First-principles data

- Cu2O (space group Pn-3m), Na on Cu's site next to interstitial H: DFT-r2SCAN binding energy Eb for Na_{Cu}^{×} + H_{i}^{•} ⇌ (Na_{Cu}-H_{i})^{•} (energy cost of separating the pair) 0.09 eV, binding energy Eb for Na_{Cu}^{×} + H_{i}^{×} ⇌ (Na_{Cu}-H_{i})^{×} (energy cost of separating the pair) 0.15 eV
- Mg3(BO3)2 (space group Pnnm), silicon dopant on a boron site (Si_{B}): r2SCAN with HSE06 band edges transition level (-/+) above Ev 5.30 eV, transition level (-/+) below Ec 1.96 eV
- KCu3Te2 (space group C2/m), antimony dopant on a tellurium site (Sb_{Te}), site 4i at 0.2 0 0.7: r2SCAN with HSE06 band edges acceptor level (-/0) above Ev 0.03 eV, acceptor level (-/0) below Ec 1.33 eV
- ordered Sr0.25Ca0.75Te (space group Cmmm), interstitial hydrogen atom (H_{i}): r2SCAN+rVV10 with HSE06 band edges transition level (-/+) above Ev 1.01 eV, transition level (-/+) below Ec 1.31 eV
- BaP4Te2 (101) surface (space group Pnma), outermost layer a half-occupied layer of Te, subsurface Ba, from the bulk band edges: DFT-HSE06 ionization energy 4.72 eV
- β-Ga2O3 (space group C2/m), (001) surface, ending in O over Ga: DFT-r2SCAN surface energy σ 1.35 J/m²
- BiMg2O2(PO4) (space group Pnma), interstitial hydrogen atom (H_{i}): DD-RSH-CAM transition level (-/+) above Ev 4.91 eV, transition level (-/+) below Ec 1.65 eV
- BaSrLaBiO6 (001) surface (space group P-1), outermost layer O, subsurface BaSr, O and O, from the bulk band edges: DFT-r2SCAN ionization energy 4.41 eV
- BaIn2O4 (space group P21/c), fluorine dopant on an oxygen site (F_{O}), site 4e at 0.09 0.69 0.45: DFT-HSE06 donor level (0/+) above Ev 2.78 eV, donor level (0/+) below Ec 0.00 eV
- Mg2Ga2SeS4 (space group P-3m1), aluminum dopant on a magnesium site (Al_{Mg}): r2SCAN+rVV10 with HSE06 band edges donor level (0/+) above Ev 1.31 eV, donor level (0/+) below Ec 0.03 eV
- Hf3.75Sc1.25Ga3 (space group P63/mcm), random alloy: DFT-r2SCAN heat of mixing 8.8 meV/atom, interaction parameter Ω 0.075 eV per shared site, net magnetic spin moment μ_spin 0.01 μB/atom, density 9.82 g/cm³, volume expansion relative to Vegard's rule -0.5 %
- hexagonal WSi2 (10-10) surface, outermost layer W, subsurface 2 Si, from the bulk band edges: DFT-HSE06 electron affinity χ 3.62 eV